According to DFT-PBEsol, BeCd4Se2Te3 (space group Cm) has a cell volume per atom of 28.8 Å3/atom.

At the DFT-PBEsol level, Sr2SnTiO6 (space group P4/mmm) shows a cell volume per atom of 12.6 Å3/atom.